compound; symmetry; case; functional; result; expt.
Ca2SiO4; C2/c; -; r2SCAN; "lowest zone-centre optic mode frequency (negative when imaginary) 95.72 1/cm; average electronic part of the relative permittivity 2.907; directionally averaged long-wavelength refractive index 1.705"; Ca2SiO4 (β (larnite), P21/c): refractive index = 1.715 (at 589 nm)
HfPbGe2O8; Pmmm; on the lattice of HfSnGe2O8; evGW0@r2SCAN; calculated band gap 2.51 eV; -
C2HgN2Te2; P2_1/c; -; HSE06+D3; calculated band gap 2.58 eV; -
AgCuMnSiTe4; I-4; -; HSEsol; calculated band gap 1.23 eV; -
Al3NP2; P-4m2; +3% uniaxial strain along [001]; r2SCANh; calculated band gap 1.02 eV; -
Zr3N2O3; Cmcm; -; RS-DDH+SOC; calculated direct gap Eg,dir 4.478 eV; -
ordered In0.4Al0.6P; Imm2; on the lattice of In2Al3As5; r2SCAN; calculated direct gap Eg,dir 1.753 eV; -
BaSn2S3; P-3m1; -; PBEsol; E_f -0.97 eV/atom; -